Calculations on B4P3N in Imm2 with GFN1-xTB (tight binding) (remark: doubtful: the cell and its end members may not have kept one structure) yield an enthalpy of mixing ΔH$_{mix}$ from the Fmm2 end members BN and BP of 135.1 meV atom⁻¹.

Calculations on B$_4$PN$_3$ in Imm2 with MACE-MPA-0 (machine-learned potential) (remark: doubtful: it includes the strain energy of another functional's geometry) yield an enthalpy of mixing ΔH$_{mix}$ from the Fmm2 end members BN and BP of 394.8 meV atom⁻¹.